Simulation summary

Crystal; Space group; Case; Functional; Result; experiment
Na3LaSb2; Amm2; -; r²SCAN+rVV10; "ρ_calc 4.24 g/cm3; atomization energy per atom 3.01 eV per atom"; -
EuNi2; Fd-3m, #227; -; r²SCAN; theoretical energy band gap 0.0 eV; -
BaSrPdH4; Pnma, #62; -; r²SCAN; V/N 16 Å^3/atom; -
Li2V5F12; R-3, #148; -; r²SCAN+rVV10; E_f -3.1 eV per atom; -
ScPt2Al; Pmma, #51; -; r²SCAN; "ρ_calc 12.09 g/cm3; E_compound − E_competing phases 64 meV per atom; atomization energy per atom 5.94 eV per atom; total density of states (TDOS) at EF 0.36 per eV per atom"; -
PtBe; P6_3/mmc, #194; -; r²SCAN; E_f -0.6 eV per atom; -
TiV2Al; P4_2/mmc, #131; -; PBE; V/N 15 Å^3/atom; -
SrFe3O5; Cmcm, #63; -; r²SCAN+U; "maximum local magnetic moment 3.87 Bohr magnetons; magnetization 0.00 T; ferromagnetic stabilization energy relative to the lowest competing magnetic order -105 meV per magnetic atom"; -
alpha-PbO2-type germanium(IV) oxide; Pbcn, #60; -; HSE06; magnetization M 0.0 Bohr magnetons per atom; -
LiGaSi2O6; C2, #5; temperature: 1200; PET-MAD corrected by r²SCAN, by heating in classical dynamics; temperature of the first symmetry change of the time-averaged structure in molecular dynamics with a DFT-corrected potential 112 K; -
SmRu5; P6/mmm, #191; -; PBE; V/N 17 Å^3/atom; -
CeCrTaO6; P-1, #2; -; PBE; V/N 13 Å^3/atom; -
inverse spinel cobalt ferrite; Imma, #74; -; r²SCAN+rVV10; E_f -1.6 eV per atom; CoFe2O4 (Fd-3m): formation enthalpy = -1087.4 kJ/mol (298 K)
ordered AuBr0.5Cl0.5; C2/m, #12; -; r²SCAN+rVV10; "ρ_calc 8.44 g/cm3; E_compound − E_competing phases 37 meV per atom; atomization energy per atom 2.78 eV per atom"; -
Ca4OF6; P63mc; -; DD-r²SCANH; theoretical energy band gap 8.6 eV; -
Lu2O2(CN2); P-3m1, #164; -; PBE; E_f -2.1 eV per atom; -
BiCuSCl2; Cmcm, #63; gap: HSE06, wavelength: 1550, thickness: 500; PBE with spin-orbit coupling, by independent particles and with the shift to HSE06's gap, where absorption reaches 1 per μm; absorption onset (α = 1 μm⁻¹) with SOC 1.54 eV; -
SrZnO2; Pnma; -; r²SCAN; "ρ_calc 5.59 g/cm3; E_compound − E_competing phases -16 meV per atom; atomization energy per atom 4.56 eV per atom"; -
Mg2Mn5O12; P2/m; -; r²SCAN+U; E_f -2.1 eV per atom; -
SbAsTeSe2; P1, #1; -; r²SCAN+D4; ρ_calc 5.30 g/cm3; -
SrMg4S5; R-3m; -; DD-r²SCANH with spin-orbit coupling; theoretical energy band gap 4.1 eV; -
LuBi2O4Br; P4/mmm; -; PBE; "ρ_calc 8.66 g/cm3; E_compound − E_competing phases -30 meV per atom; atomization energy per atom 4.83 eV per atom"; -
TiWBe4B4; Cmmm, #65; -; r²SCAN; "elastic shear modulus 194 GPa; elastic modulus 453 GPa"; -
Fe6Al2C; Fm-3m; -; r²SCAN; magnetization M 0.0 Bohr magnetons per atom; -